Calculated properties

- Y2BeO4 (space group Pnma): DFT-HSE06 calculated band gap 5.77 eV
- KTlH4 (space group I41/a): DFT-r2SCAN formation energy 0.07 eV/atom
- NaCdSbS3 (space group C2/c): DFT-r2SCAN net magnetic moment 0.00 μB/atom
- Ti7AlH2 (space group Fm-3m): DFT-r2SCAN volume 13.8 Å³/atom
- Mg2PdF6 (space group P-31m): r2SCAN+rVV10 shear modulus 23 GPa, Young's modulus 57 GPa
- Na3AuO2 (space group Ibam): DFT-HSE06 calculated least direct gap 2.59 eV
- Ba2CdP2 (space group Cmc21): DFT-r2SCAN net magnetic moment 0.00 μB/atom
- AgTeI (space group P41): DFT-HSE06 calculated least direct gap 1.49 eV
- potassium triborate (space group P212121): r2SCAN+rVV10 formation energy -2.58 eV/atom; vs experiment: K2B6O10 (phase not stated): formation enthalpy -1107.4 kcal/mol (polycrystal, 298 K, solution calorimetry)
- IrTe2I (space group Iba2): r2SCAN+rVV10 density 8.42 g/cm³, cohesive energy 3.85 eV/atom
- CoFeSe2 (space group P-4m2): r2SCAN+rVV10 density 5.61 g/cm³, cohesive energy 4.12 eV/atom
- cesium tin chloride (space group R3m): HSEsol calculated band gap 2.34 eV; vs experiment: CsSnCl3 (phase not stated): optical gap 2.88 eV (optical transmission)